{"formula": "substrate-free HfO2 film with a thickness of 8 cation layers, cut parallel to the (110) plane of the polar Pca21 crystal", "case": "polar axis along c, 2 H2O adsorbed on each surface per 36 Å² cell", "xc": "r2SCAN on r2SCAN+rVV10 geometries", "remark": "not checked against measurements", "total energy referenced to the bulk monoclinic (P21/c) crystal and isolated H2O molecules at T = 0 K [meV per cation]": 84.4, "energy of the parent bulk crystal relative to the bulk monoclinic (P21/c) phase [meV per cation]": 61.7}
{"formula": "cyclo[CCHCHCHCH] on Ni-terminated δ-Ni2Si(100) (axes b < a < c)", "xc": "optB88-vdW//rev-vdW-DF2", "remark": "the same calculation in rev-vdW-DF2 missed its lab check", "formation energy (reference species: CH4(g), H2(g)) [eV]": 5.52}
{"formula": "CaNi2Si", "sg": "P63/mmc", "xc": "TASK", "remark": "not checked against measurements", "areal ballistic conductance for transport normal to the (0001) plane [×10¹⁵ S/m²]": 0.299, "areal ballistic conductance for transport normal to the (10-10) plane [×10¹⁵ S/m²]": 0.928, "areal ballistic conductance for transport normal to the (11-20) plane [×10¹⁵ S/m²]": 0.918, "areal ballistic conductance for transport normal to the (10-11) plane [×10¹⁵ S/m²]": 0.882, "direction-averaged specific Sharvin conductance [×10¹⁵ S/m²]": 0.757}
{"formula": "amorphous Si3N4 with 4.3 NH2 and 4.3 NH per nm²", "case": "(cyclopentadienyl)tris(dimethylamido)hafnium adsorbed on a full inhibitor layer of 1,2,4-triazole (bound by triazole + NH2* → C2H2N3* + NH3; 3.4 per nm²), 1.16 nm² cell", "xc": "optB88-vdW//r2SCAN+rVV10", "remark": "not checked against measurements; one patch of a glass that a learned potential made; the slab has a lower form", "molecular adsorption energy (negative if bound) [eV]": -1.06}